DFT results

When the reaction N-[C4H8O]* + Ru(EtCp)(dmpd) → N-Ru(EtCp)* + [C4H8O]dmpd* (Ru(EtCp)(dmpd) = (2,4-dimethylpentadienyl)(ethylcyclopentadienyl)ruthenium) at a full inhibitor layer of butanal (bound by butanal → C4H8O*; 0.9 per nm²) on amorphous Si3N4 film surface with NH2 and NH site densities of 4.3 and 4.3 nm⁻², respectively (supercell area 1.16 nm², p_gas = 10 Pa) is calculated with transition-state theory on rev-vdW-DF2//r2SCAN+rVV10 (remark: not checked against measurements; crowded by its periodic images; from a constrained structure, not a true saddle; its edge-sharing tetrahedra may be unusually reactive; one patch of a glass that a learned potential made; the slab has a lower form; with estimated vibrations), the base-10 logarithm of the unimolecular rate constant from the adsorbed state in s⁻¹ at 250 °C is -46.1.
When a Cl atom (bonded to 3 Mo of the surface) of the adsorbed product of the step TiCl4 → TiCl3* + Cl* on clean Mo(110) (0.89 nm⁻² coverage) is calculated with PBEsol ΔSCF on r2SCAN+rVV10 geometries (remark: its lab check passed, but had no case like this; the product may have lower forms), the Cl 2p3/2 binding energy (referenced to the Fermi level, calibrated to one measured line) is 199.44 eV.
When the Sn monovacancy in free-standing puckered SnSe monolayer is calculated with rev-vdW-DF2 (remark: not checked against measurements), the formation energy in the 0 charge state from α-Sn is 1.55 eV, the ΔE_f, neutral charge state, Sn-rich conditions is 1.55 eV and the ΔE_f, neutral charge state, Se-rich conditions is 0.86 eV.
When an interstitial O2 molecule in amorphous In-Ga-Zn oxide (In:Ga:Zn = 1:3:6) (charge 0, as a triplet O2 molecule, with O bonded to Zn at 2.32 Å, and O bonded to no metal) is calculated with DFT (r2SCAN) (remark: a learned potential made the glass), the oxygen–oxygen bond length is 1.211 Å, the highest local vibrational mode frequency of the defect (harmonic, frozen host) is 1516 cm⁻¹ and the average Bader charge of those O atoms is -0.08 e.
We ran HSE06 on r2SCAN geometries on an O atom (bonded to 1 Ga and 2 Zn; 2.67 Å from the defect) at an O vacancy holding one H (charge -1; as H on metal; the missing O was bonded to 2 In and 1 Zn; nearest metals Zn at 1.7 Å, In at 1.7 Å, In at 2.3 Å, Zn at 3.2 Å and In at 3.3 Å) in amorphous InGaZnO4 of low density (5.53 g/cm³) (remark: such values missed their lab check; a learned potential made the glass; metals trap two of the electrons, and in HSE06 such forms are almost never as stable as charge +1) and found that its ¹⁷O quadrupolar coupling constant C_Q is 5.14 MHz.
We ran scalar-relativistic r2SCAN on an isolated F⁰–Mo⁰ atom pair (lowest-energy state found, μ > 0 for Mo(δ+) polarity) and found that its permanent dipole moment (PDM) at R = 1.1 Å is -3.24 D, its permanent dipole moment (PDM) at R = 1.2 Å is -2.54 D, its permanent dipole moment (PDM) at R = 1.3 Å is -1.78 D, its permanent dipole moment (PDM) at R = 1.4 Å is -1.39 D, its permanent dipole moment (PDM) at R = 1.5 Å is -0.33 D and its permanent dipole moment (PDM) at R = 1.6 Å is 0.64 D.
When interstitial H in 2H-MoS2 in P63/mmc (with the pure elements as reservoirs) is calculated with rev-vdW-DF2 with HSE06 band edges (remark: not checked against measurements), the formation energy for E_F in the middle of the band gap is 1.36 eV and the thermodynamically stable charge state at E_F = E_VBM + E_g/2 is 1 e.
When a C atom (bonded to 3 H and Al; one of 2 alike) of intact adsorbed AlHMe2 on clean Cu(111) (1.14 nm⁻² coverage) is calculated with RPBE ΔSCF on r2SCAN+rVV10 geometries (remark: its lab check passed, but had no case like this), the C 1s binding energy (referenced to the Fermi level, calibrated to one measured line) is 282.96 eV.
When LaCuPb in P6_3/mmc, hexagonal (after r2SCAN structural relaxation) is calculated with LAK, the ρ₀λ product along a (constant mean free path approximation) is 51.7 ×10⁻¹⁶ Ω m², the (ρ₀λ)_c, constant mean free path is 93.1 ×10⁻¹⁶ Ω m² and the ρλ product (constant mean free path, from the direction-averaged conductivity) is 60.7 ×10⁻¹⁶ Ω m².
We ran DFT-PBEsol on B4 ZnO with 4.17% Se occupancy of the anion site (single-domain configuration, supercell of Zn48O46Se2, σ_ij = 0 for all components) (remark: the same calculation in r2SCAN+rVV10 missed its lab check) and found that its 33 component of the piezoelectric strain tensor d is 11.4 pm/V, its 31 component of the piezoelectric strain tensor d is -5.7 pm/V, its 15 component of the piezoelectric strain tensor d is -13.4 pm/V and its clamped-film piezoelectric coefficient d33,f along c is 5.81 pm/V.
When an isolated [010] wire in vacuum, 1.32 nm in diameter, of TiSi2 in Fddd, orthorhombic (crystal axes a, b, c in increasing length, each repeating unit containing 81 atoms as Ti27Si54) is calculated with RPBE on rescaled r2SCAN geometries (remark: partly reconstructed from the ideal cut), the Fermi-level DOS per atom is 0.487 states/(eV atom).
When gaseous [Ga(NEtMe)3]2 is calculated with PBE0-D3(BJ), the minimum Ga-N distance from the central atom to a ligand is 1.850 Å, the maximum centre–ligand Ga–N bond distance is 2.045 Å, the intrinsic atomic orbital charge on the central Ga is 0.88 e, the QTAIM charge on the central Ga is 1.71 e and the spacing between the two central atoms is 2.888 Å.
We ran HSE06//r2SCAN+rVV10 on the removal of one surface atom as ZnBr2(g) on initially bare wurtzite ZnO(10-10), after replacing 0.7 O per nm² by 2 Br each (1.34 nm² cell) (remark: not checked against measurements; an upper bound) and found that its energy cost of removal at the easiest site found, with any ligands abstracted from the surface is 2.86 eV.
We ran r2SCAN+rVV10 on an anatase TiO2 supercell of 8 formula units with 1 B and 1 Ta substituting for Ti (lowest-energy configuration found, zero stress) (remark: this method missed its lab check; these methods wrongly put other TiO2 phases below rutile) and found that its E − E_rutile is 35.5 meV per formula unit.
When the perfect screw dislocation in AlSb in F-43m (Burgers vector 1/2⟨110⟩, line along ⟨110⟩, core structure: shuffle set, in the middle of a six-membered ring, dipole array with cores 21 Å apart) is calculated with DFT (r2SCAN) (remark: not checked against measurements), the E_c at r_0 = b is 0.372 eV/Å, the total dislocation energy per unit length, core plus elastic is 0.685 eV/Å, the pre-logarithmic factor of the dislocation elastic energy is 0.290 eV/Å and the ΔV/L of the dislocation is 0.4 Å³/Å.
When O interstitial at the 53° asymmetric GB (12 -10 -2 3)/(-4 -6 10 13) in hcp Ru (site ranked 3 of 161 by stability with a machine-learned interatomic potential (1 = most stable), 0.77 solute atoms/nm²) is calculated with LAK + Landauer transport (remark: the same calculation in r2SCAN missed its lab check on pure metals' clean boundaries), the increase in resistance-area product over the clean boundary is 0.009 fΩ m², the ASR (area-specific resistance) is 0.804 fΩ m², the mean electron reflection probability for incidence from the (12 -10 -2 3) grain is 52.5 %, the mean electron reflection probability for incidence from the (-4 -6 10 13) grain is 59.7 % and the Landauer conductance per unit area is 0.6973 ×10¹⁵ S/m².
We ran r2SCAN+rVV10 on the etch step (*Si)SiF3 + HF(g) → *SiH + SiF4(g) (HF breaking the last Si-Si back bond; once the site has reacted with 2 F2) on Si(100)-(2×1):F with one F on each dimer atom (1.18 nm² surface cell) and found that its ZPE correction to the activation energy from the adsorbed state is -0.10 eV, its ZPE correction to E_TS (referenced to separated reactants) is -0.04 eV, its ZPE correction to the adsorption energy before reaction is 0.07 eV and its ZPE correction to the reaction energy (separated reactants → separated products) is 0.01 eV.
When an O atom (bonded to 1 In and 3 Zn; 2.43 Å from the defect) at an O vacancy holding one H (charge +1; as H on metal; the missing O was bonded to 3 In; nearest metals In at 2.0 Å, In at 2.5 Å, Zn at 2.8 Å, In at 2.9 Å and In at 3.3 Å) in amorphous phase of In-Ga-Zn-O with 4:2:3 cation stoichiometry is calculated with HSE06 on r2SCAN geometries (remark: such values missed their lab check; a learned potential made the glass), the ¹⁷O quadrupolar coupling constant C_Q is 3.52 MHz.
We ran PBE0-D3(BJ) on r2SCAN+rVV10 geometries on the reaction Si-CH3 + H2O → Si-OH + CH4 of one molecule with one Si-CH3 bond in organosilicate glass (SiCOH) with CH3/Si = 1 (Si22C22O33H66 model) (single site chosen for a low-energy product: bond length 1.83 Å, Si under attack with 3 O and 1 C neighbors, departing C with 3 H and 1 Si neighbors and angles to the bond of 108°, 111° and 113°) (remark: the same calculation in r2SCAN+rVV10 missed its lab check on reaction energies; the glass is a bond-switching model) and found that its ΔE_rxn (vs. free molecule + empty glass, by-product removed to the gas phase, negative = favourable) is -1.28 eV.
We ran r2SCAN+rVV10 on the etch step (*O)2SiF2 + CH2F2(g) → (*O)SiF3 + *OCH2F (CH2F2 breaking the Si-O back bond; once the site has reacted with 1 HF) on amorphous SiO2 with 4.1 OH per nm² (at the Si that starts bonded to F at 1.57, F at 1.58, O at 1.60 and O at 1.61 Å, whose 1.61 Å bond breaks, 1.45 nm² cell) (remark: one patch of a glass that a learned potential made; one site of one small amorphous model; the surface is metastable, as it has a lower form) and found that its r(Si–F) (newly formed bond, product) is 1.58 Å and its r(O–C) (newly formed bond, product) is 1.40 Å.
When the gas-phase reaction TaBr5 + HF → TaFBr4 + HBr is calculated with PBE0-D3(BJ), the reaction enthalpy ΔH_r at T = 298 K is -22.4 kJ/mol and the reaction entropy ΔS_r (298 K, 1 bar) is 12 J/(mol K).
When interstitial As in wurtzite BeO in P63mc (in the lowest form on its migration path) is calculated with DFT (r2SCAN) (remark: a rival form or path lies close; not checked against measurements), the lowest principal value of the elastic dipole tensor for q = -1, E_F = E_VBM (positive = expansive) is 29.5 eV, the intermediate principal double-force moment of the defect (elastic dipole, positive = expansive), charge -1, Fermi level at the top of the valence band is 44.3 eV and the largest principal value of the elastic dipole tensor in charge state -1 with the Fermi level at the VBM (positive for lattice expansion) is 46.5 eV.
When adsorbed CH3Cl on Si-terminated TaSi2(10-12) is calculated with rev-vdW-DF2, the closest Cl(ads)–Ta(surf) contact is 2.79 Å, the max. C-H bond length (adsorbate) is 1.10 Å and the intramolecular C–Cl bond length of the adsorbed species is 1.81 Å.
When the gas-phase unimolecular decomposition of the HC3N cation to NCCC + H⁺ (parent molecule: cyanoacetylene) is calculated with ωB97M-V//ωB97X-D3(BJ) (remark: not checked against measurements), the reaction energy for dissociation at 0 K is 7.99 eV.